Computed values

| formula | space group | system | functional | remark | result |
|---|---|---|---|---|---|
| amorphous In-Ga oxide (In:Ga = 1:5) | - | O atom (neighbours Ga at 1.83 Å (which has 5 O), Ga at 1.92 Å (5 O), In at 2.16 Å (6 O)), defect-free, quenched sample 4, 1 eV broadening, energy scale calibrated to ZnO's measured peak | r²SCAN with half a core hole | such values missed their lab check; a learned potential made the glass | oxygen K-edge photoabsorption onset (defined by σ reaching 0.25 Mb) 532.38 eV; centre of gravity of the oxygen K-edge X-ray absorption spectrum over 528–548 eV 539.27 eV; energy position of peak 1 of 3 in the O K-edge X-ray absorption near-edge structure 534.3 eV; O K-edge absorption peak energy (2nd of 3 peaks) 539.4 eV; E<sub>peak</sub> (O K-edge absorption, peak 3 of 3) 541.7 eV |
| zinc-blende SiGe | - | F–B complex (F<sub>i</sub>–B<sub>Si</sub>), an ordered alloy, charge -1, spin 1/2, about C3v symmetry, nucleus: Ge with 4 Si at 2.39 to 2.40 Å, 3.32 Å from the atom with the most spin, mean of 3 alike | PBEsol on HSE06 geometries | this charge is never the stable one; probably depends on the cell's size | N↑ − N↓ in the atom's Voronoi cell 0.016 electrons |
| hydroxyl-terminated bixbyite Y<sub>2</sub>O<sub>3</sub>(111) with 3.1 bridging OH groups per square nanometer | - | surface Y atom (bonded to 5 O, and to Cl of the adsorbate; 1.2 Å below the adsorbate-free surface's top heavy atom) beside reacted HfCl4 (split into Cl3Hf (on O and Y) and Cl (on Y)), at a coverage of 0.52/nm² | HSE06 ΔSCF on r²SCAN+rVV10 geometries | its lab check passed, but had no case like this; other products may be lower; less sure for a transition metal in a compound | Y 3d5/2 binding energy shift relative to the substrate peak 0.16 eV |
| Mg_2/ZnO(10-10) (wurtzite, bare surface) | - | putative global minimum, unreacted with the surface | HSE06+D3(BJ)//r²SCAN+rVV10 | the same calculation in r2SCAN+rVV10 missed its lab check; rests on an intact structure that is metastable against reacting with the surface; the program warned about an electronic state | island binding energy per atom with respect to well-separated adatoms (> 0 if bound) 0.02 eV; adatom detachment energy (one atom, final state an isolated adatom) 0.04 eV; per-atom atomization energy of the supported cluster, to free atoms and the bare surface 1.79 eV |
| amorphous In-Ga-Zn oxide (In:Ga:Zn = 3:1:1) | - | O atom (bonded to 1 In and 2 Ga; 3.62 Å from the defect) at an O vacancy (charge +2; the missing O was bonded to 1 In, 1 Ga and 1 Zn; nearest metals In at 2.1 Å, Ga at 2.1 Å, Zn at 2.4 Å, In at 3.2 Å and Ga at 3.3 Å) | r²SCAN | such values missed their lab check; a learned potential made the glass | ¹⁷O NMR quadrupolar coupling parameter C_Q 5.23 MHz; η (EFG) 0.40 |
| zirconium silicate (ZrSiO<sub>4</sub>) | I4<sub>1</sub>/amd | Si vacancy (V<sub>Si</sub>), spin magnetic moments of 0 and 1 μB in charge states -2 and -3, respectively, metastable in charge state -2 | HSE06 | one charge is never the lowest (negative U); a lower electronic state was found; such values missed their lab check | relaxation energy in charge state -2, from the equilibrium geometry of charge state -3 2.34 eV; relaxation energy in charge state -3, from the equilibrium geometry of charge state -2 4.67 eV |
| hydroxylated α-Al<sub>2</sub>O<sub>3</sub> (0001) with a bridging OH density of 15.3 nm⁻² | - | reaction O-H* + O-Al(OH)2* → (O)2Al(OH)* + H2O (condensation; following O-H* + AlMe3 → O-AlMe2* + CH4 and then O-AlMe2* + H2O → O-AlMe(OH)* + CH4 and then O-AlMe(OH)* + H2O → O-Al(OH)2* + CH4; the grafted Al is bonded to one O and one OH of the surface), slab area 1.37 nm² per cell | r²SCAN+rVV10 | - | saddle-point distance R(H···O) of the bond formed in the reaction 1.19 Å; saddle-point distance R(Al···O) of the bond formed in the reaction 1.92 Å; saddle-point distance R(O···H) of the bond broken in the reaction 1.24 Å; saddle-point distance R(Al···O) of the bond broken in the reaction 1.93 Å; lower limit on ν<sub>i</sub> of the TS imaginary mode 831 cm^-1 |
| MgO | Fm-3m | Ti on Mg's site next to a vacancy of O, charge -1, spin 3/2, about C4v symmetry, nucleus: Ti with 5 O at 2.23 to 2.36 Å, part of the defect and with the most spin | DD-PBE0 on HSE06 geometries | not checked against measurements | ⁴⁷Ti quadrupolar coupling constant 17.7 MHz |
| molybdenum phosphide (MoP) | P-6m2 | Pt impurity, chemical potentials bounded by the elemental phases or spontaneous vacancy formation, competing compounds not considered | optB86b-vdW on r²SCAN geometries | the same calculation in r2SCAN missed its lab check; this route is in doubt | activation energy for Mo-vacancy-mediated diffusion at equilibrium under Mo-rich conditions, referenced to the most stable site 6.23 eV; activation energy for Mo-vacancy-mediated diffusion at equilibrium under P-rich conditions, referenced to the most stable site 4.38 eV |
| first intermediate in the aqueous cleavage of the Si-O bond of Si(NH2)(OH)2-OSiH3 (a cluster model of silicon oxynitride) by HF with HCl | - | 3 further explicit waters, etchant at 1 mol/L, its parts already together, associative path; at this point: adduct | B3LYP-D4/C-PCM | - | Si–O distance to the leaving group 1.654 Å; new Si–F bond length 1.709 Å; angle θ between the newly formed bond and the bond to the leaving group (LG) 93 degrees |
| amorphous InGaZnO<sub>4</sub> surface with 6.9 OH groups per nm² | - | gain peak (mostly the O-H stretch of hydrogen-bonded OH bonded to Ga and In; the lower in wavenumber of 2 such) in the infrared difference spectrum (after less before, reacting groups only, field normal to the surface, 20 cm-1 line width) of the step O-H* + O-WF5* → (O)2WF4* + HF (earlier: WF6 binds at O-H and loses F as HF), supercell cross-section 1.2 nm² | r²SCAN+rVV10 | such values missed their lab check in r2SCAN+rVV10; one small patch, and a learned potential made the glass; the product may have lower forms | harmonic wavenumber 3180 cm^-1 |
| C substituting for Si at the (111) twin boundary in MnP-type NiSi | - | 0.88 solute atoms per nm² | r²SCAN | not checked against measurements | energy of segregation from the same kind of site in bulk NiSi to the most stable site (negative if bound) -1.15 eV |